First-principles data

compound; space group; method; remark; mixing energy relative to NbWS2Se2 and NbSnS2Se2 in the Pmm2 structure [meV atom⁻¹]
Nb2SnWS4Se4; Pmm2; PBE+D3(BJ); doubtful: the cell and its end members may not have kept one structure; 61.29